Within TASK, oxygen interstitial near the heterointerface of an amorphous Al₂O₃ film on amorphous InGa₃Zn₂O₈ (3.6 Å into the amorphous Al2O3 from interface 1, bonded to 1 Al + 1 O at charge +1, bonded to 4 Al at charge -2) (remark: one site in one model; shallow levels aren't counted) is found to have a stable defect charge at E_F − E_V = 0, with E_V that of a-InGa₃Zn₂O₈ of 0.00 e and a stable charge state with the Fermi level at the conduction band minimum of a-InGa₃Zn₂O₈ of -2 e.